With PET-MAD-S 1.6 (machine-learned potential), we obtain for Bi3SbSi6S18 (P3) (remark: doubtful: the cell and its end members may not have kept one structure) an alloy formation enthalpy from the P63/m parent compounds Bi2Si3S9 and Sb2Si3S9 of 1.110 meV atom⁻¹.

With DFT (PBEsol), we obtain for BiSb3Si6S18 (P3) (remark: doubtful: the cell and its end members may not have kept one structure) an alloy formation enthalpy from the P63/m parent compounds Bi2Si3S9 and Sb2Si3S9 of 0.728 meV atom⁻¹.